First-principles data

compound, symmetry, case, method, remark, result
clean TiN(100), -, "bis(tert-butylimido)bis(dimethylamido)molybdenum adsorbed, supercell area 1.78 nm², p_gas = 10 Pa", transition-state theory on r²SCAN+rVV10, not checked against measurements, "log10 of the equilibrium site occupancy (fraction of sites) by the intact molecule at 250 °C, neglecting reactions 0.0"
MoSi2, I4/mmm, Cr on Mo's site, LAK + defect scattering theory, "not checked against measurements; only the initial slope, as a whole at.% may add far less; may not be converged with the cell's size", Tr(Δρ0)/(3c) (c → 0) 1.91 μΩ cm per at.%
bare Al(111) surface, -, "C atom (bonded to 2 O and C, and to Al of the surface) of intact adsorbed acetic acid, surface concentration Γ = 0.91 nm⁻²", RPBE ΔSCF on r²SCAN+rVV10 geometries, not checked against measurements, vacuum-referenced C 1s binding-energy shift (work function of the adsorbate-free surface added) vs. gas-phase AcOH (C bonded to 2 O and C) -4.55 eV
"wurtzite GaN alloyed with Zn and Ta at 33.3% and 16.7% of the cation sites, respectively", -, "zero external stress, single Ga24Zn16Ta8N48 SQS cell, concerted ferroelectric switching via layered hexagonal geometry", r²SCAN+rVV10, this method missed its lab check; real films switch at far lower fields, "theoretical intrinsic coercivity from the steepest slope of the polarization-reversal path, forward 17.5 MV/cm; intrinsic Ec from the steepest slope of the path (backward) 21.2 MV/cm"
dissociation of adsorbed PH2 into adsorbed PH and H on Ir(111), -, -, RPBE//rev-vdW-DF2, not checked against measurements, reaction energy for separately adsorbed reactants and products -0.54 eV
an adlayer of AlCl on Mo(110), -, 1.12 nm² cell, RPBE//rev-vdW-DF2, not checked against measurements; lies above a mixture of thinner and denser layers in rev-vdW-DF2, "E_ads per adsorbate at 3.6 nm⁻² (average, negative = bound) -2.42 eV"
"Cl-saturated Si(100)-2×1 (two Cl per dimer, one on each Si)", -, "band of the Si-Cl stretch of Cl bonded to Si (mixed with the motion of the slab's own bonds; the higher in wavenumber of 2 such; one mode per cell), cell area 1.2 nm²", PBEsol, not checked against measurements, IR intensity per cell with the field normal to the surface 94 km/mol
clean GaAs (110), -, "neutral P atom on As's site, 1.35 nm² surface cell", ωB97M-V//r²SCAN+rVV10, r2SCAN+rVV10 missed its lab check, "E_seg(6→surface), negative = favourable 0.18 eV; segregation energy from the sixth atomic layer to the second atomic layer, negative if favourable -0.01 eV; segregation energy from the 6th to the 3rd atomic layer, negative if favorable 0.03 eV; segregation energy from layer 6 to layer 4, negative if favorable 0.00 eV"
a-Al2O3 with an OH site density of 7.2 sites/nm², -, "bis(tert-butylimido)bis(dimethylamido)molybdenum adsorbed on a full inhibitor layer of (dimethylamino)trimethylsilane (bound by SiMe3(NMe2) + H* → SiC3H9* + C2H7N; 2.7 per nm²), less one molecule per cell,, 1.11 nm² supercell", r²SCAN+rVV10, crowded by its periodic images; one patch of a glass that a learned potential made; the slab has a lower form, d_min(N_molecule–H_surface) 2.07 Å; height of the precursor Mo atom above the topmost heavy atom of the undisturbed layer 0.8 Å; Q_Bader(adsorbate) 0.03 e
β-Ga2O3, C2/m, "Tc on Ga's site, in its lowest form at each charge", DD-r²SCAN, the supercell may bias an open shell's anisotropy; not checked against measurements, "change in formation energy per unit tensile biaxial strain in the (001) plane for charge state +1 with the Fermi level at the valence band maximum -58 meV/%; dE_f/dε (uniaxial stress ∥ [100], tensile ε > 0, q = +1, EF = E_VBM) -6 meV/%"
gas-phase reaction Ta(N(CH3)2)5 → Ta(CH3NCH2)(N(CH3)2)3 + HN(CH3)2, -, -, ωB97M-V//PBE0-D3(BJ), this method missed its lab check on main-group barriers, activation enthalpy of an individual reaction step at 298 K 143.6 kJ/mol
rutile TiO2, -, "(110) film clamped to the lattice of SnO2, space group Ima2, the ideal rutile cell's axes a ≤ b", PBEsol, not checked against measurements, unit-cell edge length a 4.613 Å; b-axis length 4.613 Å; c-axis length 3.211 Å; volume per formula unit 34.09 Å3; max. cell-angle deviation from 90° 3.9 deg
bare Cu(111), -, "intact adsorbed CF, coverage 1.14 per nm²", r²SCAN on r²SCAN+rVV10 geometries, -, work function after adsorption 4.97 eV
amorphous SiO2 with 4.1 OH per nm², -, "reaction O-[C3H9Si]* + Zr(NMe2)4 → O-Zr(NMe2)3* + [C3H9Si]NMe2 (Zr(NMe2)4 = tetrakis(dimethylamido)zirconium) at a full inhibitor layer of (dimethylamino)trimethylsilane (bound by SiMe3(NMe2) + H* → SiC3H9* + C2H7N; 2.8 per nm²), 1.45 nm² cell, gas at 10 Pa", transition-state theory on r²SCAN+rVV10, not checked against measurements; one patch of a glass that a learned potential made; the slab has a lower form; with estimated vibrations, "log10 of the net rate per site in s⁻¹ at 150 °C, ignoring competing reactions -25.0; log10 of the net rate per site in s⁻¹ at 250 °C, ignoring competing reactions -21.4; log10 of the net rate per site in s⁻¹ at 350 °C, ignoring competing reactions -19.0"
dissociation of adsorbed NHN into adsorbed NH and N on Ru(0001), -, -, rev-vdW-DF2, this method missed its lab check, "forward barrier Ea,fwd, referenced to the adsorbed reactant 0.62 eV"
gas-phase reaction CHCl3 → CCl3 + H, -, -, a collision-limit estimate on ωB97M-V//PBE0-D3(BJ), not checked against measurements, upper limit of log10 k∞ (k∞ in s⁻¹) at 200 °C -26.1; upper limit of log10 k∞ (k∞ in s⁻¹) at 300 °C -18.5; upper limit of log10 k∞ (k∞ in s⁻¹) at 400 °C -13.2
one F atom replacing one O atom in amorphous In-Ga-Zn oxide (In:Ga:Zn atomic ratio 2:1:2), -, "O site with Ga–O = 1.80 Å, Zn–O = 1.96 Å and In–O = 2.10 Å before defect formation", HSE06, a learned potential made the glass; not checked against measurements; one site in one model; in a larger cell the conduction band may take its electrons, (+/-) thermodynamic transition level below the conduction band edge -0.78 eV
gas-phase dissociative electron attachment e⁻ + Zn(OH)(iPr-amd) → Zn(OH) + iPr-amd⁻, -, "iPr-amd: N,N'-diisopropylacetamidinato", ωB97M-V//ωB97X-D3(BJ), not checked against measurements, 0 K thermochemical threshold energy 1.84 eV
monolayer GeS (SnS type), -, "εxx = εyy = +1%, geometry optimized from a polar structure", r2SCAN, not checked against measurements, VBM relative to the vacuum level above -5.378 eV; CB edge position vs. top vacuum level -3.271 eV
"chlorinated m-HfO2(-111), Cl areal density 9.2 × 10¹⁴ cm⁻²", -, "ligand transfer Cl* + BBr3 → Br* + BClBr2, which hands Br to a top Hf atom (originally bonded to 4 O and 3 Cl), 1.31 nm² surface cell", ωB97M-V//r²SCAN+rVV10, not checked against measurements; includes the strain of a crowded layer, adsorption energy before reaction (negative if bound) -0.46 eV
bare Rh(111) surface, -, "surface Rh atom (bonded to 9 Rh, and to C of the adsorbate; 0.1 Å above the adsorbate-free surface's top heavy atom; one of 2 alike) beside intact adsorbed CH2, surface concentration Γ = 1.01 nm⁻²", r²SCAN ΔSCF on r²SCAN+rVV10 geometries, "at best metastable, as a reacted form is lower", rhodium 3d5/2 electron binding energy below the Fermi level after calibration against a single experimental peak 307.08 eV; EB(Rh 3d5/2) − EB(substrate Rh 3d5/2) -0.13 eV; initial-state contribution to the Rh 3d5/2 core-level shift relative to the substrate peak -0.29 eV; final-state contribution to the Rh 3d5/2 core-level shift relative to the substrate peak 0.16 eV
gaseous GaH3(NHMe2), -, name: (dimethylamine)trihydridogallium, r²SCAN-D4//ωB97X-D3(BJ), not checked against measurements; the ion is at best metastable; a dipole-bound anion wouldn't show in this basis, adiabatic EA (anion relaxes to weakly associated fragments) -0.35 eV
"single Ru adatom on diamond(111), with one H on each top C atom", -, -, HSE06+D3(BJ)//r²SCAN+rVV10, the same calculation in r2SCAN+rVV10 missed its lab check on metal adatoms; it has partly or wholly broken a bond of the surface, adsorption energy referenced to the isolated gas-phase atom (negative if bound) -0.846 eV
reaction MoO(OH)2(g) + e⁻ → MoO(OH)⁻(g) + OH(g), -, -, PBE0-D3(BJ)//ωB97X-D3(BJ), not checked against measurements; a ground state's spin is unsure, 0 K thermochemical threshold energy 3.45 eV